We ran r²SCAN+rVV10 on La4Au2O (space group Cmce) and found that its bulk modulus K is 70 GPa.
We ran r²SCAN, initial state alone on ZrSi2 (space group Cmcm) (element: Si) and found that its site-averaged Si 2p3/2 BE (initial-state approximation) is 99.48 eV and its maximum Si 2p3/2 BE difference between sites (initial-state estimate) is 0.15 eV.
When the Hf-Zn-Ga-Al compound Hf3Zn2Ga10Al (space group C2, No. 5) (spin-paired calculation) is calculated with r²SCAN+rVV10, the heat of formation is -0.29 eV/atom.
When Sm2Sn2O7 (samarium stannate) (space group P21/c, No. 14) is calculated with hybrid DFT (HSE06) (remark: 4f levels left out), the computed bandgap is 3.87 eV.
When the gadolinium nickel gallium germanide GdNiGa3Ge (space group I4/mmm, No. 139) is calculated with DFT (r2SCAN), the max. atomic moment is 7.09 Bohr magnetons, the magnetic polarization J is 0.00 T, the abs(P(EF)) is 0.00 % and the energy advantage of parallel spin alignment over the best alternative arrangement is -10 meV per magnetic atom.
We ran DFT (r2SCAN) on the (210) surface of yttrium bismuth scandium oxide Y17Bi6ScO36 (space group P1, No. 1) and found that its specific surface energy is 0.96 J/m2.
We ran DFT (r2SCAN) on Zn7Cd8PdSi16P32 (space group I-4, No. 82) and found that its computed bandgap is 0.46 eV.
We ran DFT (r2SCAN) on the rubidium strontium zinc oxide Rb2SrZn2O4 (space group C2/m, No. 12) and found that its heat of formation is -1.83 eV/atom.
We ran DFT (r2SCAN) on SrMg2Cu2 (space group C2/m) and found that its bulk modulus K is 40 GPa.
When CdC6O4N2H2 (space group P21/c, No. 14) is calculated with r²SCAN+rVV10, the shear elastic modulus is 11 GPa and the Young's modulus E is 29 GPa.
We ran DFT (r2SCAN) on the calcium zinc arsenide Ca2ZnAs2 (space group Ibam, No. 72) and found that its computed bandgap is 0.60 eV.
When SnCu2SeS2 (space group Imm2, No. 44) is calculated with r²SCAN+rVV10, the Debye-averaged speed of sound is 2.56 km/s, the max. P-wave velocity VP over all directions is 4.95 km/s, the lowest elastic wave velocity along any direction is 1.76 km/s, the polycrystalline acoustic impedance is 23.9 MRayl and the amorphous limit of the lattice thermal conductivity at 300 K from the Cahill model is 0.63 W/m·K.
We ran derived from HSE06, and from the study of doping limits (r²SCAN, against HSE06's band edges) on TiDyO3Cl (space group C2/m, No. 12) and found that its energy span from the hole-doping limit to the electron-doping limit is 3.55 eV.
We ran DFT (r2SCAN) on the (100) surface of BeGa2S4 (space group I-4) and found that its ionization potential is 6.47 eV.
We ran DFT (r2SCAN) on the calcium nickel nitride Ca2NiN2 (space group I4/mmm, No. 139) and found that its elongation of the equilibrium crystal shape is 1.17, its ECS flatness is 1, its dominant facet family's share of the equilibrium crystal shape (ECS) area is 68 %, its average surface energy of the equilibrium crystal shape is 0.79 J/m2, its nanoparticle formation energy (size 5 nm) is -0.742 eV/atom and its Wadell sphericity of the Wulff polyhedron is 0.81.
When the (112) surface of Pd4S (tetrapalladium sulfide) (space group P-421c, No. 114) is calculated with the study of adsorption in HSE06 (starting from r²SCAN's structures), the H adsorption energy (HSE06) is -0.67 eV.
When tetragonal silver indium sulfide is calculated with PBEsol with ACBN0's U's, the mean Hubbard parameter U for the p states of the most electronegative anion (ACBN0) is 2.4 eV.
We ran DFT (r2SCAN) on the (110) surface of zinc tin oxide ZnSn2O5 (space group Cmcm, No. 63) and found that its ionization potential is 6.48 eV.
When the Y-Fe-Al compound Y2FeAl3 (space group R-3m, No. 166) is calculated with DFT (r2SCAN), the surface energy of the most stable facet and termination is 1.08 J/m2 and the work function Φ for the most stable facet and termination is 3.14 eV.
We ran hybrid DFT (HSE06) on LuAl7Si16O40(O2)4 (space group P1) and found that its computed bandgap is 5.58 eV.
When the lead zirconium sulfide PbZr4S8 (space group R-3m, No. 166) is calculated with DFT (r2SCAN), the ρ_calc is 4.21 g/cm3, the energy above the lowest-energy combination of other phases is 23 meV/atom, the cohesion energy is 5.40 eV/atom and the electronic DOS g(EF) is 0.41 per eV per atom.
When the indium aluminum antimonide InAlSb2 (space group I-42d, No. 122) is calculated with r²SCAN+rVV10, the shear elastic modulus is 27 GPa and the Young's modulus E is 69 GPa.
When the (112) surface of Y2Ge5 (space group Pmmn) is calculated with DFT (r2SCAN), the vacuum work function is 3.83 eV.
We ran hybrid DFT (HSE06) on orthorhombic ZnSnN2 (space group Pna21) and found that its total magnetic moment per atom is 0.00 μB/atom.